Calculated properties

Calculations on a vacant O site near the amorphous Al2O3/monolayer WSe2 interface (at a depth of 5.5 Å in amorphous Al2O3 from interface 2, 3-fold coordinated by Al) with HSE06+D3(BJ) (remark: one site in one model; this method missed its lab check) yield an isotropic Al-27 hyperfine coupling of the atom with the most spin (charge state +1) of 614.5 MHz.
With r2SCAN ΔSCF on r2SCAN+rVV10 geometries, we obtain for a Cl atom (bonded to Zr, and to Ga of the surface; one of 4 alike) of intact adsorbed ZrCl4 on bare (10-10) face of GaN (surface coverage 1.01 nm⁻²) (remark: its lab check passed, but had no case like this) a core-level Cl 2p3/2 binding energy (from the vacuum level of the adsorbate-free surface, calibrated to one measured line) of 204.12 eV.
With DFT (r2SCAN), we obtain for a Zn atom (bonded to 4 O; 2.10 Å from the defect) at an O vacancy with one H 3.9 Å away (charge -1; as H on metal; the missing O was bonded to 4 Zn; the metals nearest to the vacant site are Zn at 1.6 Å, Zn at 1.8 Å, Zn at 1.9 Å, Zn at 2.1 Å and Zn at 2.9 Å) in amorphous Ga-Zn mixed oxide with a molar Ga-to-Zn ratio of 1:2 (remark: not checked against measurements; a learned potential made the glass; it may ionize in a larger cell; metals trap two of the electrons, and in HSE06 such forms are almost never as stable as charge +1; without the cell's charged background, about 0.2 eV higher per unit of positive charge; with the core hole its sign may differ) an initial-state Zn 1s binding-energy shift (relative to its element's mean in the defect-free film) of 0.17 eV and an initial-state Zn 1s binding-energy shift (relative to the same atom without the defect) of 0.02 eV.
With PBEsol on HSE06 geometries, we obtain for a Ni-on-Si substitution in zinc-blende Si0.5Ge0.5 (an ordered alloy, charge +1, spin 1/2, about C3v symmetry, nucleus: Si with 4 Ge at 2.40 to 2.41 Å, 3.91 Å from the atom with the most spin, mean of 3 alike) (remark: sensitive to the k-mesh) a net spin on the atom (in its Voronoi cell) of 0.022 electrons.